First-principles data

When Cu at the coincidence interface of Mo(110) with TiN(001) (one solute atom per 0.84 nm², matched at 12:10 surface cells, rotated by 26.2°, TiN strained by -1.9% and -4.1%) is calculated with r2SCAN (remark: not checked against measurements; an idealized interface, with no sites tried inside the TiN; the fracture surfaces are metastable), the surface segregation energy, substitutional solute in bulk Mo to the TiN fracture surface, negative if bound is 1.14 eV.
We ran rev-vdW-DF2 on r²SCAN+rVV10 geometries on one He atom in Al3O3N with an amorphous structure (most stable site in a single supercell, center 2.24 Å from the nearest unperturbed host atom, shortest guest–host distance d(He–O) = 2.32 Å) (remark: not checked against measurements; a learned potential made the glass) and found that its dissolution energy (referenced to the free gas, negative if favorable) is 0.40 eV.
When layered hexagonal (held flat) GaN with La on 25% of the cation sites (stress-free, one quasi-random Ga36La12N48 cell) is calculated with r2SCAN (remark: not checked against measurements), the cell parameter a is 3.486 angstrom and the lattice parameter c is 5.390 angstrom.
When the reaction N2H4(g) → N2H3* + H* (dissociative adsorption; N2H3 goes to the Ga adatom and H to the N rest atom) at an adatom and the nearest rest atom (bare Ga and bare N) on bare GaN(000-1)-2×2 surface with Ga adatoms (surface cell area 1.05 nm²) is calculated with transition-state theory on r²SCAN+rVV10 (remark: this method missed its lab check on barriers), the log10[k(700 °C)/s⁻¹], starting from the adsorbed state is 11.3, the log10[k(900 °C)/s⁻¹], starting from the adsorbed state is 11.6 and the log10[k(1100 °C)/s⁻¹], starting from the adsorbed state is 11.8.
When the reaction [C6H17N2Si]* + MoCp2H2 → H* + [C6H17N2Si]MoH(C5H5)2* (MoCp2H2 = bis(cyclopentadienyl)dihydridomolybdenum) at a full inhibitor layer of bis(dimethylamino)dimethylsilane (bound by SiMe2(NMe2)2 → SiC6H17N2* + ½ H2; 2.0 per nm²) on clean Mo(110) surface (10 Pa gas pressure, 1.54 nm² cell) is calculated with transition-state theory on rev-vdW-DF2//r²SCAN+rVV10 (remark: not checked against measurements; a structure isn't fully relaxed; from a constrained structure, not a true saddle; other bonds change too; the final products' energy is unknown; with estimated vibrations), the common logarithm of the net per-site reaction rate in s⁻¹ at 150 °C, competition from other reactions ignored is -30.3, the common logarithm of the net per-site reaction rate in s⁻¹ at 250 °C, competition from other reactions ignored is -24.8 and the common logarithm of the net per-site reaction rate in s⁻¹ at 350 °C, competition from other reactions ignored is -21.0.
When IrIn3 in Pnma (geometry optimized at the r²SCAN level, axis convention c < a < b) is calculated with HSE06 + Boltzmann transport with a constant mean free path (remark: the same calculation in r2SCAN missed its lab check), the apparent carrier concentration from the magnitude of the mean Hall coefficient at 295 K is 2.97 ×10²² cm⁻³ and the Hall mobility per nanometre of carrier mean free path (T = 295 K) is 0.946 cm2/V·s.
When an O vacancy near the interface of amorphous SiO2 on amorphous InGaZnO4 (model 2) (0.5 Å into the amorphous SiO2 from interface 2, total charge +1, reaction: H in the O vacancy → the vacancy + H on a nearby anion) is calculated with HSE06 (remark: one path at one site in one model; not checked against measurements), the forward energy barrier is 2.69 eV.
We ran r2SCAN on an extra Si atom in amorphous W2N (relaxed from the largest voids, mean over sites) (remark: this method missed its lab check; a learned potential made the glass; the glass settled further at some sites; single hops understate the barrier to diffusion) and found that its lowest single-hop migration barrier is 1.27 eV and its solution energy at the easiest hop's saddle against bulk Si is 1.56 eV.
We ran HSE06 on S_O in baddeleyite-type HfO2 (O site with 3 Hf ligands, mean bond length 2.08 Å, net spin moment 0 μB when the charge is +4 and 1 μB when it is +3, metastable geometry at charge +3) (remark: it has rearranged away from the named sites; the same atoms are lower as another defect; one charge is never the lowest (negative U); such values missed their lab check) and found that its E(q = +4, Req of q = +3) − E(q = +4, Req of q = +4) is 2.65 eV, its SHR in charge state +4, from the geometry of charge state +3 is 43, its effective phonon energy ħΩ in charge state +4, along the +4/+3 configuration coordinate is 59 meV, its E(q = +3, Req of q = +4) − E(q = +3, Req of q = +3) is 1.83 eV, its SHR in charge state +3, from the geometry of charge state +4 is 78 and its effective phonon energy ħΩ in charge state +3, along the +4/+3 configuration coordinate is 21 meV.
We ran rev-vdW-DF2//r²SCAN+rVV10 on SiMe3(NMe2) adsorbed on hydroxylated α-Al2O3(0001), with 15.3 bridging OH per nm² (undissociated, 0.73 molecules/nm²) (remark: not checked against measurements) and found that its Ead (negative values indicate attraction to the surface) is -0.74 eV.
When the gas-phase reaction Ru(cyclo[CHCHCHCHN])(EtCp) + Si(OH)(OSiH3)3 → Ru(EtCp)(OH) + Si(OSiH3)3(cyclo[NCHCHCHCH]) (second reactant: a molecular model of a lone silanol; surface modeled: silica) is calculated with PW6B95-D3(BJ)//ωB97X-D3(BJ) (remark: not checked against measurements; the saddle lies below the separated products), the enthalpy of the singlet transition state relative to the separated reactants at 298 K is 58.9 kJ mol⁻¹.
When InGaZnO4 (R3m) containing 3.1×10²¹ cm⁻³ of Hf_Zn defects (25% of Zn sites) (crystalline, Ga and Zn in distinct layers, ordered neutral dopants, lattice constants fixed at pristine r2SCAN values, SOC neglected) is calculated with r2SCAN (remark: not checked against measurements), the scattering potential of the dopant for conduction electrons (product of cell volume and r.m.s. matrix element, wave vector change 1.12 Å⁻¹, 2.69 eV from the band edge) is 23 eV Å³.
When CH3C(C)NC(a) → CH3CC(a) + CN(a) on the nickel (111) surface is calculated with rev-vdW-DF2, the N–C distance in the transition state, breaking bond is 2.01 angstrom, the absolute value of the transition-state imaginary frequency, frozen slab is 417 cm⁻¹, the q_ads(TS), net Bader charge is -0.95 e and the ZPE correction to Ea,fwd is -0.07 eV.
When NH3 on an isolated monolayer of WSe2 (undissociated, 0.66 molecules/nm²) is calculated with r²SCAN+rVV10 (remark: not checked against measurements), the Ead (negative values indicate attraction to the surface) is -0.16 eV.
We ran LDA on Pca2₁ Hf0.5Zr0.5O2 with 6.25% Ga on cation sites, compensated by vacancies on 1.56% of O sites ((111) film, in-plane biaxial strain 0%, a single quasi-random Hf15Zr15Ga2O63 configuration, best (lowest) unconstrained path found for reversing P in 32 f.u.) (remark: not checked against measurements) and found that its ferroelectric switching barrier is 30.6 meV per formula unit.
We ran r2SCAN on an ordered substitutional alloy with Sn occupying 1/16 of the Si sites in Si in Fd-3m (neutral Si15Sn supercell, space group F-43m, uniaxial tension along [111], all other stress components relaxed) and found that its ε_trans along [1-10] at ε_axial = +1% is -0.2 %, its ε_trans along [1-10] at ε_axial = +2.5% is -0.4 %, its ε_trans along [1-10] at ε_axial = +5% is -0.7 %, its ε_trans along [1-10] at ε_axial = +7.5% is -1.0 %, its ε_trans along [1-10] at ε_axial = +10% is -1.3 % and its ε_trans along [1-10] at ε_axial = +12.5% is -1.5 %.
We ran r2SCAN on the bcc W(110)/fcc Cu(111) interface with 3 O atoms/nm² (bottom-up sequence, lattice matching 14:18 (surface cells), largest strain 1.3%, in-plane rotation of close-packed rows 6° per successive crystal) (remark: this method missed its lab check; an idealized interface) and found that its interface-stack work of separation, weakest plane is 2.67 J m⁻².
When Si(nPr)Cl3 adsorbed on Ru(0001), with a full layer of H in fcc hollows (undissociated, 0.99 molecules/nm²) is calculated with r²SCAN+rVV10, the energy cost of deforming the surface to its adsorbed geometry is 0.00 eV, the deformation energy of the adsorbate is 0.02 eV, the interaction energy (E_int) of the distorted fragments, adsorbate and surface is -0.63 eV and the non-local van der Waals contribution to the adsorption energy is -0.51 eV.
We ran LAK on r²SCAN geometries on an O atom (bonded to 2 In and 1 Ga; 2.97 Å from the defect) at interstitial H (charge -1; as a hydroxyl; nearest metals In at 2.3 Å, Ga at 2.5 Å, In at 2.5 Å, Ga at 2.8 Å and Zn at 3.0 Å) in a-InGaZnO4 cooled at a rate of 3 × 10¹² K/s (remark: such values missed their lab check; a learned potential made the glass; metals trap two of the electrons, and in HSE06 such forms are almost never as stable as charge +1) and found that its C_Q (e²qQ/h) of ¹⁷O is 4.40 MHz.
We ran rev-vdW-DF2 on the reaction RhH(PF3)3(a) → Rh(PF3)3(a) + H(a) on RhSi(011) in the MnP structure with Si termination (axes b < a < c) and found that its Rh–H distance in the transition state, breaking bond is 2.17 angstrom, its absolute value of the transition-state imaginary frequency, frozen slab is 454 cm⁻¹, its q_ads(TS), net Bader charge is -0.30 e and its ZPE correction to Ea,fwd is -0.04 eV.
When the reaction Rh(EtCp)(chd)* + O* → Rh(cyclo[CH2CHCHCHCHCH])(EtCp)* + OH* on Rh(111) (chd: 1,3-cyclohexadiene) is calculated with r²SCAN+rVV10//rev-vdW-DF2 (remark: this method puts whole depositions too far uphill; the slab's lower magnetic state isn't used), the ΔE of reaction with adsorbates at infinite separation is -2.30 eV.
We ran ωB97M-V//r²SCAN+rVV10 on the reaction O-H* + O-SiHCl2* → (O)2SiHCl* + HCl (later ligand exchange; following O-H* + SiHCl3 → O-SiHCl2* + HCl; the grafted Si is bonded to one O of the surface) on amorphous SiO2 with a surface OH concentration of 4.1 per nm² (surface cell area 1.45 nm²) (remark: r2SCAN+rVV10 missed its lab check on barriers; one patch of a glass that a learned potential made) and found that its activation energy Ea is 1.10 eV, its ΔE‡_rev (adsorbed products) is 1.17 eV and its overall barrier height, largest energy difference between any state and a later, higher one, counting desorption is 1.16 eV.
We ran r2SCAN on orthorhombic Pca2₁ Hf0.5Zr0.5O2 (ε = 0% (biaxial), (111) film, Hf16Zr16O64 SQS supercell, uniform P reversal along the tetragonal-mediated path) (remark: not checked against measurements) and found that its ferroelectric switching barrier is 61.4 meV per formula unit and its Psp (half the switching charge along c) is 52.0 μC cm⁻².
When Au interstitial in a-Ta50Si20N30 (optimized from starting points in the largest free-volume pockets, avg. over sites) is calculated with r2SCAN (remark: a learned potential made the glass), the Au Bader charge in the transition state for the lowest-barrier migration hop is -1.28 e, the volume of the Bader basin of Au at the easiest hop's saddle is 21.7 Å³, the Au magmom at the transition state of the easiest hop is 0.0 μ_B and the minimum Au–neighbour separation at the saddle point of the most facile hop is 2.40 angstrom.
We ran r²SCAN+rVV10 on atomic H adsorbed on TiN(111), with a full layer of O in the places of the next N (coverage 1.08 per nm²) (remark: an idealized termination) and found that its shortest adsorbate–surface H–O distance is 0.96 angstrom.
We ran PBE0-D3(BJ)//ωB97X-D3(BJ) on gaseous RhH(CO)3 (name: tricarbonylhydridorhodium) (remark: not checked against measurements) and found that its VIE is 8.56 eV, its first adiabatic ionization energy is 8.42 eV, its VEA is 1.02 eV, its adiabatic electron affinity is 1.25 eV and its vertical detachment energy of the anion is 2.20 eV.
We ran optB88-vdW//rev-vdW-DF2 on the surface reaction CHNH_ads → HCN_ads + H_ads on single-crystal Ir(111) (remark: not checked against measurements) and found that its ΔE of reaction with adsorbates at infinite separation is 0.53 eV.
When the F_O-H_i associate in ZrSiO4 in I4_1/amd (charge -1, C1 symmetry, local vibrational mode: the highest of 4, mainly a stretch of Si-H) is calculated with HSE06 at r²SCAN's lattice, the harmonic wavenumber is 2313 cm⁻¹.
When the gas-phase reaction SiH3(NEt2) + NH3 → SiH2(NH2)(NEt2) + H2 is calculated with transition-state theory on ωB97M-V//PBE0-D3(BJ) (remark: not checked against measurements; the barrier from the reactants' complex may be much higher), the lg(k′/s⁻¹) at 200 °C and 100 Pa coreactant partial pressure, pseudo-first-order is -14.4, the lg(k′/s⁻¹) at 300 °C and 100 Pa coreactant partial pressure, pseudo-first-order is -11.6 and the lg(k′/s⁻¹) at 400 °C and 100 Pa coreactant partial pressure, pseudo-first-order is -9.5.
We ran r²SCAN+rVV10//rev-vdW-DF2 on solid Nb(C7H7)(C5H4Me) (C7H7 has SMILES C1=CC=C[CH-]C=C1) (molecular crystal, space group P21/c, 4 formula units per primitive cell, hypothetical packing copied from the Ta analogue) (remark: the same calculation in rev-vdW-DF2 missed its lab check on differences between like compounds) and found that its static energy of sublimation ΔE_sub, phonons and molecular vibrations excluded is 108.8 kJ mol⁻¹ and its ΔH_subl at 298 K (est., static energy less 2RT) is 103.9 kJ mol⁻¹.
We ran harmonic transition-state theory on r²SCAN+rVV10//rev-vdW-DF2 on the reaction CH3CH2CH2C* → CH3CH2CHC* + H* on Si-terminated ZrSi2(021) (axes c < a < b) (remark: the same calculation in rev-vdW-DF2 missed its lab check on barriers) and found that its log₁₀ of the forward rate constant kf (s⁻¹) at 200 °C is 4.6, its log₁₀ of the forward rate constant kf (s⁻¹) at 300 °C is 6.0, its log₁₀ of the forward rate constant kf (s⁻¹) at 400 °C is 7.0 and its log10 of the backward rate constant in site⁻¹ s⁻¹ at 300 °C and unit coverages is 6.4.
We ran r2SCAN on ZrB2 in P6/mmm (AlB2-type, (10-10)[0001] shear, other stress components relaxed) (remark: past the peak, where the crystal may have given way) and found that its relative volume change at 27.6% shear strain is 14.9 %.